DFT results

Crystal	Space group	Functional	Result
LaPtSb	P63mc, no. 186	phonons alone in r²SCAN, at 300 K	mean free path of electrons at 300 K 11.7 nm
CaPb3I8	R-3m, no. 166	a symmetry test for polarity (on r²SCAN+rVV10's structure)	ideal switching field 0.0 MV/cm